| crystal | theory | remark | minimum optical phonon frequency ω$_{min}$ at the Γ point (imaginary modes negative) [cm⁻¹] |
|---|---|---|---|
| D03 trimanganese silicide | HISS | doubtful | 169.7 |